Calculations on a two-dimensional structure of BiSbSc<sub>2</sub>Se<sub>4</sub>Te<sub>2</sub> with hybrid DFT (HSE06) yield a theoretical band gap of 1.81 eV. With DFT (LDA), we obtain for Bi<sub>3</sub>GeSbTe<sub>7</sub> (space group #156) a formation energy of -0.17 eV per atom. Calculations on FeMnNi<sub>6</sub> (space group #123) (-0.8% [001] uniaxial strain) with MEAM (force field) yield an energy relative to the unstrained cell of 0.363 meV/atom and a uniaxial stress, positive in tension of -1.284 GPa. Calculations on InAl2As3 (space group Cm) with MACE-MPA-0 (machine-learned potential) yield a volume of 25.3 Å³ per atom. Experiment gives unstrained BN (cubic, F-43m) a band gap of 6.4 eV. Calculations on BN (space group F-43m) (+1.5% uniaxial strain along [111]) with hybrid DFT (HSE06) yield a theoretical band gap of 5.89 eV. With PBEsol+D3(BJ), we obtain for In<sub>2</sub>Se<sub>4</sub>Sr (space group #66) a theoretical smallest direct gap of 1.716 eV. With DFT-PBE, we obtain for A15 SbV<sub>3</sub> a formation energy of -0.21 eV per atom. With DFT (r2SCAN), we obtain for half-Heusler MgCuBi (space group F-43m) (+2.25% biaxial strain in the (110) plane, other dimensions held) a density of states within about 0.2 eV of the Fermi level of 0.170 states/eV per atom, a mean Fermi velocity of 7.236 10⁵ m/s, an energy relative to the unstrained cell of 9.866 meV/atom and a mean in-plane stress, positive in tension of 3.043 GPa.